First-principles data

With r²SCAN+rVV10, we obtain for a bilayer of HfSSe (S-Hf-Se from the bottom) on HfSSe (Se-Hf-S from the bottom) in AcB AcB stacking (site letters run upward through the stack, cations lowercase and anions uppercase) (remark: not checked against measurements) an energy relative to AcB CbA stacking of -19.66 meV per unit cell, an interlayer spacing between the facing atomic planes of 3.025 Å, an interlayer shear mode of rigid layers of 14.9 cm-1 and an interlayer breathing mode of rigid layers of 29.5 cm-1. Calculations on a bilayer of PtSSe (S-Pt-Se from the bottom) on PtSSe (Se-Pt-S from the bottom) with its upper layer shifted 5/12 of the cell's long diagonal from AcB BaC stacking (sites lettered from the bottom, anions in capitals, AcB CbA is at 1/3) with r²SCAN+rVV10 (remark: not checked against measurements) yield an energy relative to AcB CbA stacking of 7.25 meV per unit cell and an interlayer spacing between the facing atomic planes of 3.034 Å.